Computed values

Compound & Space group & Case & Theory & Calculated smallest valence-to-conduction band gap at the same k-point [eV] \\
\hline
LaAlF6 & Fm-3m & +1% uniaxial strain along [110] & r2SCAN & 7.219 \\
B2PbS6Sr & R-3 & - & BEEF-vdW & 0.272 \\